First-principles data

Crystal	Space group	Case	Functional	Remark	Result
hexagonal Ti₄SnPN₂	P6̄m2, no. 187	-	HSE	-	calculated band gap 0.00 eV
YCo2Si2	I4/mmm	neutral Y vacancy, 25-atom cell, from the pure elements	GGA-PBEsol	-	formation energy 4.81 eV
Ca2Ti2SnO8	C2/m	(110) surface, 15.8 Å film	HSE	-	electron affinity 2.52 eV
Co4Ni5	I4/mmm	(100) surface, 7.4 Å film	r²SCAN+rVV10	-	calculated band gap 0.00 eV
tetragonal Y₄AsTe₃	I4/mmm, no. 139	-	HSE	-	density of states within about 0.2 eV of the Fermi level 0.364 states/eV per atom
monoclinic CaPb₂Br₆	C2/m, no. 12	freestanding sheet, 1L	sX-LDA	-	calculated smallest direct gap 3.829 eV
tetragonal BeCd₄S₅	I4̄, no. 82	-	HSE	-	formation energy -0.80 eV per atom
Sc3BiSe6	P21/m	-	PET-OMat-S (machine-learned potential)	-	formation energy -1.31 eV per atom
TiRh3	Pm-3m	Bi substituting for Ti, 1 in 8	r²SCAN+SOC	-	density of states within about 0.4 eV of the Fermi level 0.807 states/eV per atom
monoclinic LaCrOSe₂	C2/m, no. 12	point defect Sn_{Cr} (12-fold site), substituted fraction x = 1/6	HSE12s	-	net spin moment of the cell 15.02 μB; largest spin moment on one atom 3.231 μB
trigonal AlGeO₃	P3̄1m, no. 162	-	HSE12	-	hole mass (harmonic mean over directions) 0.624 m_e
LiBeAs	P63mc	(11-20) surface, 7.7 Å film	HSE	-	calculated band gap 1.51 eV
orthorhombic Co₅B₂Si	Fmmm, no. 69	neutral point defect B_{Co} (4-fold site), vs. pure elements, 32 atoms/cell	r²SCAN	-	formation energy 1.40 eV
monoclinic ZrGeO₄	C2/c, no. 15	point defect In_{Ge}, substituted fraction x = 1/4	LAK	-	net spin moment of the cell 1 μB; largest spin moment on one atom 0.121 μB
hexagonal Mg₃Y₃PtSi₂	P6̄2m, no. 189	neutral point defect Y_{Mg}, vs. pure elements, 27 atoms/cell	rev-vdW-DF2	doubtful: it includes the strain energy of another functional's geometry	formation energy 0.27 eV
triclinic InGa₅P₃Sb₃	P1, no. 1	neutral point defect Sb_{Ga} (site 5 of 5), vs. pure elements, 24 atoms/cell	TM	doubtful: it includes the strain energy of another functional's geometry	formation energy 1.76 eV